BiCaKF₆ (P6̄) by r2SCAN shifted to the HSE06 gap + SOC → onset of direct absorption at 1 per μm 5.79 eV, calculated onset above band gap 0.09 eV, onset of direct absorption at 10 per μm 5.90 eV, direct absorption at 589 nm 0.00 per μm, efficiency of an ideal solar cell 0.5 μm thick by direct absorption 0.0 %
Fe₃MoTa₄ (Pmmm) by r2SCAN → states at the Fermi level 0.66 per eV per atom
MnBa₂Si₂O₇ (P4₂/mnm) by r2SCAN+U → electron effective mass 0.51 m_e
ZnCdO₂ (Cmc2₁) by r2SCAN + SOC → r2SCAN gap with the coupling 0.35 eV
Pt₃Ca₂O₈ (C2/m) by r2SCAN → hole mass (at 12° from the normal to the bc plane) 4.4 m_e, hole mass (along b) 5.6 m_e, hole mass (at 12° from c) 6.8 m_e
GaAgLa (Imm2) by r2SCAN → field gradient Vzz (Ag) 16.9 ×10²¹ V/m², field gradient's asymmetry (Ag) 0.12, field gradient Vzz (Ga) 3.60 ×10²¹ V/m², field gradient's asymmetry (Ga) 0.25, quadrupole coupling size (Ga) 14.9 MHz, highest NQR line (Ga) 7.52 MHz
SnIn₂Pt₃ (Cmcm) by r2SCAN → resistivity times mean free path along worst axis 17.3 ×10⁻¹⁶ Ω m²
HgCs₂H₂Br₆ (C2/m) by r2SCAN+rVV10 → calculated band gap 2.0 eV